Simulation summary

PBEsol predicts that the (10-10) surface of calcium cadmium oxide Ca2CdO3 [No. 164] (t_film = 5.9 Å) has an electron affinity χ of 3.2 eV.

HSE06 predicts that the (100) surface of rubidium nickel chloride Rb2NiCl5 [No. 107] (t_film = 17.6 Å) has an electron affinity χ of 5.8 eV.

PBEsol predicts that the (11-20) surface of InGaAsSb [No. 156] (t_film = 6.5 Å) has an electron affinity χ of 4.4 eV.

r²SCAN+D3(BJ) predicts that the (001) surface of LiAlSi2O6 [No. 15] (t_film = 4.9 Å) has an electron affinity χ of 3.0 eV.

HISS predicts that the (11-20) surface of mercury zinc sulfide HgZn2S3 [No. 156] (t_film = 9.7 Å) has an electron affinity χ of 3.9 eV.

HISS gives the (11-20) surface of potassium iridium fluoride KIrF6 [No. 166] (t_film = 7.6 Å) an electron affinity χ of 6.6 eV.

PBEsol predicts that the (100) surface of Zn2SiO4 [I-42m] (9.4 Å film) has an electron affinity χ of 5.3 eV.

r2SCAN predicts that the (010) surface of Pb5SSe2Te2 [Immm] (9.3 Å film) has an electron affinity χ of 3.7 eV.

LDA predicts that the (100) surface of Ga6PAs5 [No. 5] (t_film = 11.9 Å) has an electron affinity χ of 4.1 eV.

HSE06 predicts that the (010) surface of titanium vanadium oxide TiVO4 [No. 11] (t_film = 5.5 Å) (remark: doubtful) has an electron affinity χ of 4.3 eV.

HISS predicts that the (110) surface of ZnCN2 [No. 122] (t_film = 12.4 Å) has an electron affinity χ of 2.2 eV.

N12 gives a 2D slab of AlB2N3 [No. 193] (5-layer-thick film) an electron affinity χ of 1.7 eV.

PBEsol predicts that a (100)-oriented film of ordered In0.5Ga0.5N (thickness ≈ 8 Å, indexed as {11-20} in the underlying hexagonal cell, Y substituted for the outermost In) has an electron affinity χ of 2.9 eV.

r2SCAN predicts that a (010)-oriented film of magnesium cadmium zinc telluride MgCdZnTe3 (~9 Å thick, indexed on the ordered crystal's axes) has an electron affinity χ of 3.2 eV.

r2SCAN predicts that a 2D slab of zinc molybdenum oxide ZnMoO4 [No. 15] (layer number N = 1) has an electron affinity χ of 4.6 eV.

r2SCAN predicts that the (010) surface of SnGeSeTe [No. 9] (t_film = 4.2 Å) has an electron affinity χ of 3.9 eV.

HSE06 predicts that the (11-20) surface of AcScTeO6 [No. 149] (t_film = 5.4 Å) has an electron affinity χ of 3.5 eV.

PBEsol predicts that the (010) surface of MnGa2O4 [C2/m] (6.0 Å film) (remark: not the ground state) has an electron affinity χ of 4.0 eV.

HSE06+D3 predicts that a 2D slab of zirconium tin selenide Zr2Sn3Se10 [No. 12] (layer number N = 1) has an electron affinity χ of 5.1 eV.

r2SCAN predicts that the (311) surface of NpO2 [Fm-3m] (8.0 Å film) (remark: doubtful: the cell isn't fully relaxed) has an electron affinity χ of 2.9 eV.

PBEsol gives the (10-10) surface of In5AlAs6 [P31m] (6.4 Å film) an electron affinity χ of 4.3 eV.

PBEsol gives the (11-20) surface of B2PSb [R3m] (8.6 Å film) an electron affinity χ of 4.8 eV.

PBEsol gives the (100) surface of rubidium copper gold chloride Rb2CuAuCl6 [No. 139] (t_film = 14.0 Å) an electron affinity χ of 5.3 eV.

LDA gives the (010) surface of In2Al2PSb3 [Cm] (8.7 Å film) an electron affinity χ of 4.1 eV.

Experimentally, ZnTe (zincblende, F-43m) has an electron affinity of 3.53 eV. LDA gives the (10-10) surface of zinc telluride ZnTe [No. 186] (t_film = 11.1 Å) an electron affinity χ of 4.0 eV.

r2SCAN predicts that the (100) surface of K2Sn3Te5 [C2/m] (13.6 Å film) has an electron affinity χ of 3.5 eV.

sX-LDA predicts that the (110) surface of RbSnCl2I [No. 2] (t_film = 18.4 Å) has an electron affinity χ of 3.5 eV.

HSE06 gives a 2D slab of ordered MoS0.5Se1.5 (remark: doubtful) an electron affinity χ of 4.0 eV.

LDA predicts that the (010) surface of PbGe2F6 [C2/m] (10.4 Å film) has an electron affinity χ of 2.7 eV.

LDA predicts that the (11-20) surface of Sc2SiS [No. 166] (t_film = 3.7 Å) has an electron affinity χ of 4.2 eV.

HSE06 gives the (100) surface of Sr2NiO3Cl [No. 129] (t_film = 7.6 Å) an electron affinity χ of 4.7 eV.

r²SCAN+SOC gives the (10-10) surface of Ca2Pd intermetallic [No. 189] (t_film = 6.8 Å) an electron affinity χ of 2.7 eV.